First-principles data

r2SCAN+SOC predicts that the (100) surface of LaSH [P4/nmm] (8.1 Å film) has an ionization energy of 4.34 eV. PBEsol gives the (11-20) surface of GeSeSn2Te2 [P3m1] (film thickness 8.5 Å) an ionization energy of 4.61 eV.